compound & system & method & remark & result \\
\hline
CdF2 surface with (111) orientation & ligand transfer F* + BCl3 → Cl* + BFCl2, which hands Cl to a top Cd atom (originally bonded to 7 F), A = 1.50 nm² per surface cell & HSE06-D3(BJ)//r²SCAN+rVV10 & r2SCAN+rVV10 missed its lab check on barriers; a barrierless path may exist; a more strongly bound state lies off this path; the saddle may be that of another motion & overall barrier (largest rise from any state to a later one, desorption included) 0.28 eV \\
amorphous InGaZnO_x (In/Ga/Zn molar ratio 4/1/1) & O atom (bonded to 4 In; 2.82 Å from the defect) at an O vacancy holding one H (charge +1; as H on metal; the missing O was bonded to 2 In and 1 Ga; nearest metals Ga at 1.7 Å, In at 2.4 Å, In at 2.6 Å, In at 3.3 Å and In at 3.6 Å) & LAK on r²SCAN geometries & such values missed their lab check; a learned potential made the glass & quadrupole coupling C_Q of ¹⁷O -2.04 MHz \\
gaseous W(C2H4)(CO)5 & name: pentacarbonyl(ethylene)tungsten & B2GP-PLYP-D3(BJ)//ωB97X-D3(BJ) & not checked against measurements & adiabatic electron affinity (the anion is in loosely held pieces) 0.71 eV; anion vertical detachment energy (the anion is in loosely held pieces) 2.11 eV \\
amorphous In-Ga-Zn oxide (In:Ga:Zn = 1:3:2) & O atom (bonded to 2 In and 1 Ga; 3.54 Å from the defect) at interstitial H (charge +1; as a hydroxyl; nearest metals Ga at 2.4 Å, Ga at 2.5 Å, Ga at 2.5 Å, Zn at 2.6 Å and In at 3.1 Å) & DFT-r2SCAN & such values missed their lab check; a learned potential made the glass & quadrupole coupling C_Q of ¹⁷O 4.91 MHz; field-gradient asymmetry η 0.48 \\
aqueous-phase scission of the tin–oxygen bond in Sn(OH)F2-OSn(OH)3 (a molecular model for SnO2) by the F⁻ ion & with 3 more explicit water molecules and 1 mol dm⁻³ etchant, entering group attaches to the metal first, not the most favourable route found & LC-ωPBE-D3(BJ)/SMD//B3LYP-D4 & this method missed its lab check; the metal has fewer neighbors than in many solids, so may react far more easily than its film; the metal may hold too few waters; ωB97M-V's barriers on metals are below measured ones; forms with a further bridge, which can be much lower, were left out & Gibbs energy barrier at 25 °C (largest rise from the reactants or any minimum reached first) 71.1 kJ/mol \\
SiO2(101) (α-cristobalite, 4.9 single silanols/nm²) & reaction B-O-H* + AlMe3 → B-O-AlMe2* + CH4 (next cycle's ligand exchange; following O-H* + BCl3 → O-BCl2* + HCl and then O-BCl2* + H2O → O-BCl(OH)* + HCl and then O-BCl(OH)* + H2O → O-B(OH)2* + HCl; the grafted B is bonded to one O of the surface), lateral cell size 1.63 nm² & rev-vdW-DF2//r²SCAN+rVV10 & r2SCAN+rVV10 missed its lab check on barriers; other bonds change too & reverse barrier (from the adsorbed products) 2.23 eV \\
transition state of the gas-phase ligand exchange Mo(N(CH3)2)4 + Al(CH3)3 → Mo(N(CH3)2)3(CH3) + Al(N(CH3)2)(CH3)2 & S = 0 pathway & ωB97X-D3(BJ) & - & Al-N distance (forming bond) 1.80 Å; Al-N Mayer bond order (forming bond) 1.05 \\
Al2O3 on Al0.25Ga0.75N(0001) & O atom (bonded to 2 Al at 1.84 to 1.87 Å and 1 Ga at 1.85 Å; 3.0 Å from the defect's centre; 0.8 Å into the amorphous Al2O3 from the interface at the Ga face (0001) of Al0.25Ga0.75N) at a Ga dangling bond (backed by three N) with added OH (charge 0; 0.3 Å into the amorphous Al2O3 from the interface at the Ga face (0001) of Al0.25Ga0.75N) in a stack & DFT-HSE06 & one small model of the interface; the glass has partly ordered & intrinsic-atomic-orbital (IAO) charge of O (ground state) -0.83 e \\
amorphous InZnO_x (In/Zn = 1/5) & O atom (bonded to 4 Zn; 2.96 Å from the defect) at an O vacancy holding two H (charge +2; as one H on metal and a hydroxyl; the missing O was bonded to 4 Zn; nearest metals Zn at 1.7 Å, Zn at 2.0 Å, Zn at 2.2 Å, Zn at 2.6 Å and In at 3.1 Å) & LAK on r²SCAN geometries & such values missed their lab check; a learned potential made the glass; includes a lasting rearrangement of the glass & quadrupole coupling C_Q of ¹⁷O -1.35 MHz \\
dissociation of adsorbed SiH3CH3 into adsorbed SiH2CH3 and H on the Si-terminated (111) surface of C54-phase TiSi2 with 8.8 preadsorbed Si atoms per nm² & lateral cell area: 1.36 nm² & harmonic transition-state theory on optB88-vdW//rev-vdW-DF2 & the same calculation in rev-vdW-DF2 missed its lab check on clean surfaces' barriers & log10 of the forward rate constant in s⁻¹ (200 °C) 1.6; log10 of the forward rate constant in s⁻¹ (300 °C) 3.3; log10 of the forward rate constant in s⁻¹ (400 °C) 4.6; log10 of the backward rate constant in s⁻¹ (300 °C, per site at unit coverages) -0.3; log10 of the reaction probability per collision from the gas (300 °C) -8.4 \\
elementary step H2O* + F* → HF* + OH* on Pt(111) & - & harmonic transition-state theory on RPBE//rev-vdW-DF2 & a lower minimum than the products' lies just after the saddle; the saddle is mainly another motion than the bond's breaking & log10 of the backward rate constant in s⁻¹ (300 °C, per site at unit coverages) 11.1 \\
wurtzite aluminium nitride & Si-Y pair (Si_Al–Y_Al), lowest-energy structure taken separately for each charge & DD-r²SCAN & not checked against measurements & transition level above valence band (+1/0) 5.77 eV; pressure coefficient of the transition level's height above the valence band (+1/0) 10 meV/GPa; pressure coefficient of the transition level's depth below the conduction band (+1/0) 34 meV/GPa \\
reaction W(C6H6)* → W(cyclo[CCHCHCHCHCH])* + H* on W(110) & - & harmonic transition-state theory on rev-vdW-DF2 & this method missed its lab check on barriers; an adsorbate's ring lies on the surface, and has nearly left its metal & log10 of the forward rate constant in s⁻¹ (200 °C) 5.7; log10 of the forward rate constant in s⁻¹ (300 °C) 7.1; log10 of the forward rate constant in s⁻¹ (400 °C) 8.0; log10 of the backward rate constant in s⁻¹ (300 °C, per site at unit coverages) 1.5 \\
the gas-phase abstraction Ti(CH3)Cl3 + OH → Ti(CH2)Cl3 + H2O & - & ωB97M-V//ωB97X-D3(BJ) & this method missed its lab check on activation energies & activation enthalpy at 298 K (from separated reactants, doublet path) 5.7 kJ/mol \\
the transition state for diffusion of F into the ferromagnetic Co(0001) surface & 2.1 F atoms/nm², between its most stable site up to 2.15 Å deep and that 2.15 to 4.3 Å deep & rev-vdW-DF2 & - & Bader charge of F -0.72 e \\
ClF3 adsorption on fluorinated rutile-phase SnO2(110) (4.7 F_t and 4.7 F_br per nm²) & not dissociated, surface concentration 0.78E14 cm-2 & rev-vdW-DF2//r²SCAN+rVV10 & not checked against measurements; depends on the slab's thickness & adsorption energy (negative if bound) -0.31 eV \\